| Crystal | Symmetry | Theory | Result |
|---|---|---|---|
| Zr₃Fe | Immm | DFT-r2SCAN | average Bader volume per Zr atom 19.3 Å3; average Bader volume per Fe atom 22.1 Å3 |
| Cu8Au2Si | C2/m | DFT-r2SCAN | average Bader volume per Cu atom 11.3 Å3; average Bader volume per Au atom 18.0 Å3; average Bader volume per Si atom 13.4 Å3 |
| Pd6Zn | R-3m | DFT-r2SCAN | average Bader volume per Pd atom 15.4 Å3; average Bader volume per Zn atom 11.3 Å3 |
| Li₂IrPdN | P4/mmm | DFT-r2SCAN | average Bader volume per Li atom 3.0 Å3; average Bader volume per Ir atom 19.4 Å3; average Bader volume per Pd atom 22.8 Å3; average Bader volume per N atom 11.9 Å3 |
| Sc2Fe2C3 | C2/m | DFT-r2SCAN | average Bader volume per Sc atom 10.1 Å3; average Bader volume per Fe atom 11.1 Å3; average Bader volume per C atom 12.7 Å3 |
| MgPd₆In | I4mm | DFT-r2SCAN | average Bader volume per Mg atom 5.4 Å3; average Bader volume per Pd atom 17.5 Å3; average Bader volume per In atom 14.5 Å3 |
| Zr₃RhIr₂Ga₃ | P6̄2m | DFT-r2SCAN | average Bader volume per Zr atom 13.3 Å3; average Bader volume per Rh atom 19.9 Å3; average Bader volume per Ir atom 23.9 Å3; average Bader volume per Ga atom 15.3 Å3 |
| RaF2 | Fm-3m | DFT-r2SCAN | average Bader volume per Ra atom 28.3 Å3; average Bader volume per F atom 17.1 Å3 |